First-principles data

formula & symmetry & system & functional & remark & result \\
\hline
TiAlN2 & I41/amd, no. 141 & F_i migration, in its stable configuration F displaces N and occupies its site, along [001], where diffusion is fastest & r²SCAN + harmonic transition-state theory & not checked against measurements; most of the impurity would be trapped at vacancies, so a measured diffusivity would be lower; reaching this path from the most stable site may cost more & log10 of the diffusivity in m²/s (100 °C) -19.4; log10 of the diffusivity in m²/s (400 °C) -13.8; log10 of the diffusivity in m²/s (800 °C) -11.2; activation energy of diffusion (Arrhenius slope at 400 °C) 0.93 eV; log10 of the diffusion prefactor D0 in m²/s (400 °C) -6.9 \\
ScOs2 & P63/mmc, no. 194 & - & RPBE + Boltzmann transport & the same calculation in r2SCAN missed its lab check; the mean free path is too short for Boltzmann transport to be reliable & electron mean free path at 295 K, as ρλ over the phonon-limited resistivity (along a) 1.67 nm; electron mean free path at 295 K, as ρλ over the phonon-limited resistivity (along c) 1.69 nm; current-weighted electron mean free path at 295 K (along a) 1.96 nm; current-weighted electron mean free path at 295 K (along c) 1.91 nm \\
L11 PtCu & - & - & RPBE & not checked against measurements & ballistic conductance per area (across the (0001) plane) 0.495 ×10¹⁵ S/m²; ballistic conductance per area (across the (10-10) plane) 0.971 ×10¹⁵ S/m²; ballistic conductance per area (across the (11-20) plane) 1.00 ×10¹⁵ S/m²; ballistic conductance per area (across the (10-11) plane) 0.976 ×10¹⁵ S/m²; ballistic conductance per area (mean over all planes) 0.881 ×10¹⁵ S/m² \\
bare Pt(111) & - & one impact of a neutral 4 eV Xe atom, incident at 45° from the normal, on a line that passes 1.71 Å from Pt at the top and 0.47 Å from Pt at the top, slab at 0 K, depths below the host's highest atom, negative above it & r²SCAN molecular dynamics & one trajectory, not a mean & depth of the projectile (at 142.2 fs) -2.12 Å; depth of the projectile (at 172.2 fs) -2.09 Å; depth of the projectile (at 244.2 fs) -2.65 Å; depth of the projectile (at 304.2 fs) -3.30 Å; depth of the projectile (at 364.2 fs) -3.94 Å; depth of the projectile (at 430.2 fs) -4.62 Å \\
SiO2 (amorphous, low density) & - & one N2 molecule & transition-state theory on r²SCAN+rVV10 & not checked against measurements; the glass is a bond-switching model; uncertain by an order of magnitude or more; a real film may be far more permeable; in some cells one of the path's saddles is unconfirmed, so the barrier may be too low, or the top is approximate, as no saddle converged, or what the saddle joins is unconfirmed, or the barrier is only a lower bound for its path & log10 of the permeability in mol/(m s Pa) (dilute gas, 25 °C, median over 5 cells) -13.4; log10 of the permeability in mol/(m s Pa) (dilute gas, 200 °C, median over 5 cells) -13.6; log10 of the permeability in mol/(m s Pa) (dilute gas, 400 °C, median over 5 cells) -13.7; log10 of the permeability in mol/(m s Pa) (dilute gas, 900 °C, median over 5 cells) -13.5 \\
clean Ge(001)-2x1 & - & reaction BH3(g) → BH2* + H* (dissociative adsorption; BH2 goes to the Ge atom and H to the Si atom) at the two atoms of one dimer (bare Ge and bare Si), periodic surface cell, 2.56 nm² & rev-vdW-DF2//r²SCAN+rVV10 & r2SCAN+rVV10 missed its lab check on barriers & activation barrier (from the adsorbed state) 0.14 eV; transition-state energy (relative to the separated reactants) -1.35 eV \\
gaseous BMeEt⁻ & - & singlet, anion of: ethyl(methyl)boron & ωB97X-D3(BJ) & - & zero-point energy 2.757 eV \\
HBr-adsorbed hydroxylated α-Al2O3 (0001) surface, 15.3 bridging OH groups/nm² & - & adsorbed without dissociation, 0.73/nm² & RPA@PBEsol//r²SCAN+rVV10 & not checked against measurements; at best metastable, as a reacted form is lower in r2SCAN+rVV10 & adsorption energy (negative if bound) -0.17 eV \\
adsorbed atomic Sc on Al/Sc-terminated Al3Sc(211) (L1_2 structure) & - & unreconstructed surface, lowest-energy termination & RPBE & the same calculation in r2SCAN missed its lab check on pure metals' adatoms; a lower path may exist; uses lower magnetic states in which it wasn't relaxed & migration barrier (across [01-1]) 1.42 eV; activation energy of diffusion, formation plus migration (across [01-1], stoichiometric crystal at 300 °C) 2.70 eV; migration barrier counted from the lowest metastable state on its path (across [01-1]) 1.25 eV \\
bare monoclinic HfO2(001) & - & etch step CH2F2(g) → CH2F (on 1 Hf and 1 O) + F (on 2 Hf) (CH2F2 breaking its C-F bond), 1.06 nm² cell & transition-state theory on rev-vdW-DF2//r²SCAN+rVV10 & not checked against measurements; the surface is metastable, as it has a lower form & log10 of the rate of crossing the barrier in s⁻¹ (from the gas at 1 Torr, per free site, 25 °C) -4.9; log10 of the rate of crossing the barrier in s⁻¹ (from the gas at 1 Torr, per free site, 250 °C) -2.2; log10 of the rate of crossing the barrier in s⁻¹ (from the gas at 1 Torr, per free site, 600 °C) -0.5; log10 of the rate constant of crossing the barrier in s⁻¹ (from the adsorbed state, 25 °C) -3.1; log10 of the rate constant of crossing the barrier in s⁻¹ (from the adsorbed state, 250 °C) 3.5; log10 of the rate constant of crossing the barrier in s⁻¹ (from the adsorbed state, 600 °C) 7.1 \\
amorphous WO3 with 4.1 OH/nm² (model of the native oxide on W) & - & reaction [C2H3O2]* + Ru(tmm)(CO)3 → [C2H3O2]Ru(tmm)(CO)2* + CO (Ru(tmm)(CO)3 = tricarbonyl(trimethylenemethane)ruthenium) at a full inhibitor layer of acetic acid (bound by AcOH + OH* → C2H3O2* + H2O; 3.4 per nm²), lateral cell area 1.46 nm², under 10 Pa of gas & transition-state theory on HSE06-D3(BJ)//r²SCAN+rVV10 & not checked against measurements; an unconfirmed saddle; one patch of a glass that a learned potential made; with estimated vibrations & log10 of the net rate per site in s⁻¹, ignoring competing reactions (150 °C) -16.3; log10 of the net rate per site in s⁻¹, ignoring competing reactions (250 °C) -13.3; log10 of the net rate per site in s⁻¹, ignoring competing reactions (350 °C) -11.2 \\
TiN (100), bare & - & reaction Ru(tmm)(CO)3 → Ru(tmm)(CO)2* + CO* (Ru(tmm)(CO)3 = tricarbonyl(trimethylenemethane)ruthenium) at a full inhibitor layer of acetylacetone (enol) (bound by Hacac → C5H7O2* + ½ H2; 3.4 per nm²), lateral cell area 1.78 nm², under 10 Pa of gas & transition-state theory on optB88-vdW//r²SCAN+rVV10 & not checked against measurements; from a constrained structure, not a true saddle; its electronic state is in doubt; the final products' energy is unknown; with estimated vibrations & log10 of the net rate per site in s⁻¹, ignoring competing reactions (150 °C) -35.8; log10 of the net rate per site in s⁻¹, ignoring competing reactions (250 °C) -29.4; log10 of the net rate per site in s⁻¹, ignoring competing reactions (350 °C) -25.0 \\
Si(111), with one H on each top Si atom & - & etch step (*Si)SiBr3 + HF(g) + H2O(g) → *SiH + H2O(g) + SiBr3F(g) (HF breaking the last Si-Si back bond, with H2O as the proton's relay), 1.15 nm² cell & ωB97M-V//r²SCAN+rVV10 & not checked against measurements & co-adsorption energy of both molecules before reaction (negative if bound) -0.71 eV; reaction energy (from the separated reactants to the separated products) -0.85 eV; reaction energy (from the separated reactants to the adsorbed products, before desorption) -1.33 eV; desorption energy of both gaseous products 0.48 eV \\
Al5Mo & R-3c, no. 167 & r2SCAN lattice parameters and atomic positions & HSE06 & - & mean Fermi velocity 7.75 ×10⁵ m/s \\
monoclinic (P21/c) HfO2 with La on 6.25% and Gd on 6.25% of cation sites and compensating vacancies on 3.12% of O sites & - & no applied stress, one SQS realization with cell contents Hf28La2Gd2O62 & r2SCAN & - & mean static permittivity (at fixed strain) 19.1; lowest principal static permittivity (at fixed strain) 16.2; middle principal static permittivity (at fixed strain) 19.9; highest principal static permittivity (at fixed strain) 21.1 \\
[TiO(OH)4]²⁻ + C4H6O6 ⇌ [Ti(C4H3O6)(OH)3(H2O)]²⁻ + H2O in water & - & ligand, in any protonation state: L-tartrate & ωB97M-V/SMD//B3LYP-D4 with 12 explicit outer waters plus a DLPNO-CCSD(T) correction found without them & not checked against measurements, and ωB97M-V/SMD's mean absolute error on binding constants is 1.8 log units & log10 of the equilibrium constant at 25 °C 15.5 \\
amorphous InGaZnO4 generated with a cooling rate of 3 K/ps & - & Zn atom (bonded to 5 O; to 4 O without the defect; 2.47 Å from the defect) at interstitial H (charge -1; as a hydroxyl; nearest metals Ga at 2.4 Å, Ga at 2.4 Å, Zn at 2.5 Å, In at 3.1 Å and In at 3.2 Å) & LAK on r²SCAN geometries & such values missed their lab check; a learned potential made the glass; metals trap two of the electrons, and in HSE06 such forms are almost never as stable as charge +1; includes a lasting rearrangement of the glass & quadrupole coupling C_Q of ⁶⁷Zn 15.6 MHz \\
gas-phase reaction Hf(NMe2)3(OPh) → Hf(NMe2)3 + OPh & - & - & a collision-limit estimate on PBE0-D3(BJ) & not checked against measurements & log10 of an upper bound on the high-pressure rate constant in s⁻¹ (200 °C) -28.6; log10 of an upper bound on the high-pressure rate constant in s⁻¹ (300 °C) -20.3; log10 of an upper bound on the high-pressure rate constant in s⁻¹ (400 °C) -14.4 \\
ZnSe & F-43m, no. 216 & S_Se at the ISF on the (111) plane, q = 0 & PBEsol on r²SCAN geometries & not checked against measurements & segregation energy (on the site nearest the fault plane, negative if bound) 0.003 eV; segregation energy (on the lowest site near the fault, negative if bound) 0.001 eV \\
splitting of BHOC(CH3)(CHC(CH3)(O))* on Rh(211) into co-product adsorbates acetylacetonate (acac*) and BH* & - & acac: acetylacetonate & harmonic transition-state theory on optB88-vdW//rev-vdW-DF2 & the same calculation in rev-vdW-DF2 missed its lab check on barriers; a bond is so stretched that an adsorbate may be little more than its pieces; further bonds break past the saddle & log10 of the forward rate constant in s⁻¹ (200 °C) 6.8; log10 of the forward rate constant in s⁻¹ (300 °C) 7.8; log10 of the forward rate constant in s⁻¹ (400 °C) 8.5 \\
Chevrel-phase Mo3Te4 & - & r2SCAN lattice parameters and atomic positions & r²SCAN with spin–orbit coupling + Boltzmann transport with a constant relaxation time & the same calculation in r2SCAN missed its lab check on Hall coefficients for a constant mean free path; its Fermi surface is small, so slight doping could change this greatly; the mean Hall coefficient's sign depends on the scattering that is assumed & ordinary weak-field Hall coefficient at 295 K (negative if electron-like) (field along a) -71.3 ×10⁻¹⁰ m³/C; ordinary weak-field Hall coefficient at 295 K (negative if electron-like) (field along c) 39.9 ×10⁻¹⁰ m³/C; ordinary weak-field Hall coefficient at 295 K (negative if electron-like) (averaged over directions) -34.2 ×10⁻¹⁰ m³/C \\
amorphous 1:1:4 indium-gallium-zinc oxide & - & O atom (bonded to 1 In, 1 Ga and 2 Zn; 3.74 Å from the defect) at interstitial H (charge -1; as a hydroxyl; nearest metals Zn at 2.4 Å, Zn at 2.5 Å, Ga at 2.5 Å, Ga at 2.8 Å and In at 3.2 Å) & HSE06 on r²SCAN geometries & such values missed their lab check; a learned potential made the glass; it may ionize in a larger cell; metals trap two of the electrons, and in HSE06 such forms are almost never as stable as charge +1; includes a lasting rearrangement of the glass & quadrupole coupling C_Q of ¹⁷O 2.08 MHz \\
conversion of [Ni(H2O)6]²⁺ to [Ni(C2H8N2)(H2O)4]²⁺ in water with uptake of one C2H8N2 and loss of 2 H2O & - & ligand, in any protonation state: ethylenediamine & PBE0-D3(BJ)/SMD//B3LYP-D4 with 12 explicit outer waters & the same calculation in ωB97M-V/SMD missed its lab check; the method's mean absolute error on like measurements is 2.2 log units; a structure keeps a stray imaginary mode & log10 of the binding constant at 25 °C 13.2 \\
Si-N bond breaking by H2O, with assistance from H3PO4, in the water-solvated Si(NH2)3-N(CH3)SiH3 cluster model of SiCN & - & 3 additional explicit water molecules, 1 M etchant, associative mechanism & ωB97M-V/SMD//B3LYP-D4 & this method missed its lab check; the change with temperature is unreliable; probably overstates the barrier, as another protonated group would leave first; rough, as its top isn't a saddle; B3LYP-D4 and ωB97M-V disagree, so the saddle may be misplaced; ωB97M-V's Si-N barriers are far below those from measured etch rates & Gibbs energy barrier at 80 °C (largest rise from the reactants or any minimum reached first) 80.9 kJ/mol; log10 of the Eyring rate per bond in s⁻¹ (80 °C, 1 mol/L of etchant) 0.9; Gibbs energy barrier at 160 °C (largest rise from the reactants or any minimum reached first) 82.4 kJ/mol; log10 of the Eyring rate per bond in s⁻¹ (160 °C, 1 mol/L of etchant) 3.0 \\